orthorhombic CZTS (space group #40)
functional: v2-sregTM
density of states within about 0.4 eV of the Fermi energy: 0.293 states/eV per atom

tetragonal Ba₂SnZr₃O₉ (space group #123)
functional: PBE0@PBE
calculated VBM–CBM gap: 5.03 eV

orthorhombic red lead (space group #55), +1% uniaxial strain along [100]
functional: SOGGA11
calculated VBM–CBM gap: 1.58 eV
expt.: unstrained Pb3O4 (red lead, P42/mbc): band gap 2.14 eV

FeSi (space group Pm-3m), -1% uniaxial strain along [001]
functional: PBEsol
remark: doubtful
mean Fermi velocity ⟨vF⟩: 1.668 10⁵ m/s